With r2SCAN, we obtain for a (010) slab of K<sub>2</sub>Mg<sub>3</sub>P<sub>4</sub>Si [C222] a surface energy of 0.28 J/m2.
With r2SCAN, we obtain for a (111) slab of VWO<sub>4</sub> (vanadium tungsten oxide) [Pbcn] a surface energy of 1.39 J/m2.
Calculations on Ca<sub>2</sub>PtCu intermetallic [P2<sub>1</sub>/m] with r2SCAN yield a bulk modulus of 53 GPa.
With HSE06, we obtain for AgHg<sub>2</sub>F<sub>3</sub> (silver mercury fluoride) [C2/m] a theoretical band gap of 1.71 eV.